1. an O vacancy with added 2 H near the interface of amorphous Al2O3 on amorphous InGaZn4O7, 1.0 Å into the amorphous InGaZn4O7 from interface 1: HISS (remark: one site in one model; a metastable level in HSE06; the same calculation in HSE06 missed its lab check) E(+1/0) − EV, with EV of amorphous InGaZn4O7 1.41 eV